At the r2SCAN+rVV10 (on a learned potential's structures, which DFT didn't relax again where its forces were small, with any size correction from that potential's own relaxations) level, anatase TiO2 (I41/amd) (ion: O, by: vacancy, directions: 1) shows a migration barrier for O by vacancies along the easiest path of 0.06 eV.
At the r2SCAN level, the (102) surface of Fe13Co3 (P4/mmm) shows a surface energy of 2.70 J/m².
At the HSE06 level, TlAgZnGeS4 (I-4) shows a theoretical band gap of 2.12 eV.
At the r2SCAN level, a Ta3Ru4O14(001) slab (P42/mnm) shows a work function of 5.07 eV.
As measured, InCl (Cmcm) has a density of 4.18 g/cm³ (red form). At the HSE06+D3 level, indium(I) chloride (Cmcm) shows a theoretical least direct gap of 1.60 eV, a theoretical band gap with spin-orbit coupling of 1.38 eV, a density of 4.44 g/cm³ and an energy above competing phases of 49 meV/atom.
At the r2SCAN level, TiCaN2 (Pmmn) shows a density of 3.60 g/cm³, an energy above competing phases of -93 meV/atom and a cohesive energy of 5.73 eV/atom.
According to r2SCAN, PtGeO4 (Cmmm) has a theoretical band gap of 0.00 eV.
According to SCAN, PbGaF7 (Imma) has a volume of 15.7 Å³ per atom.
At the r2SCAN level, Th16CoNi14CuN32 (Cm) shows a volume of 12.8 Å³ per atom.
At the HSE06 level, Ga14TcSiN16 (Cm) shows a theoretical band gap of 1.26 eV.
At the r2SCAN+rVV10 level, MgSrSbCl (R-3m) shows a holes' distance to the next band at their edge of 0.00 eV, a holes' least distance to the next band, among the states near their edge of 0.00 eV and a distance from the holes' edge to the other spin's of 0.00 eV.
According to r2SCAN, ZrBaP2 (Pmmn) has an energy of formation of -1.36 eV per atom.
At the r2SCAN level, Re4TaC3 (P-6m2) shows a net moment of 0.00 μB per atom.
At the r2SCAN+U with independent particles and HSE06's gap level, ordered Cs3In0.5Ga0.5Nb4W4O24 (P1) (gap: HSE06, wavelength: 589, thickness: 500) shows a spread of the onset of absorption between polarisations of 0.12 eV, an absorption coefficient at 589 nm of 0.00 per μm, a limiting solar efficiency of a film 500 nm thick of 1.4 %, an electronic permittivity by independent particles of 4.75 and a Abbe number of 15.3.
According to r2SCAN, Nb2Ni3Si (P21/m) has a density of 8.16 g/cm³, an energy above competing phases of 71 meV/atom, a cohesive energy of 5.69 eV/atom and a states at Fermi level of 0.79 per eV per atom.
At the HSE06 level, Na2Cr2O7 (P-1) shows a theoretical band gap of 4.08 eV.
At the r2SCAN+U level, Ti13Ca14H2O39 (Pm) (spin polarisation off) shows an energy of formation of -3.30 eV per atom.
According to r2SCAN, WTi2 (I4/mmm) has a largest atomic moment of 0.40 μB, a magnetisation of 0.25 T, a size of the spin polarisation at Fermi level of 20 % and a lead of parallel spins over the best other order of 8 meV per magnetic atom.
According to r2SCAN, Sc2Hf4ZrNbN8 (P4/mmm) has a volume of 11.4 Å³ per atom.
At the r2SCAN level, La2Ni2In (Cmmm) shows a net moment of 0.00 μB per atom.
At the r2SCAN level, lead-tin yellow type I (P42/mbc) shows a theoretical band gap of 2.69 eV.
At the learned potential, on a structure that it relaxed and DFT didn't level, a Zr33Pd8N30(001) slab (I4/mmm) shows an adsorption energy of H by a learned potential, on a structure that it relaxed and DFT didn't of -0.28 eV, an adsorption energy of OH by a learned potential, on a structure that it relaxed and DFT didn't of -1.76 eV and an adsorption energy of H less that of OH by a learned potential, on a structure that it relaxed and DFT didn't of 1.48 eV.
According to r2SCAN, Mg12TeS11 (P2/m) has a theoretical band gap of 1.56 eV.
At the PBEsol level, an Au2CuTi3(010) slab (Pmma) shows a surface energy of 1.97 J/m².